First-principles data

[HSE] Co₅Ni₃Si₄ (Pm, monoclinic), As_Si center (site 4 of 4), 1/8 substitution: ΔE_sub = 0.92 eV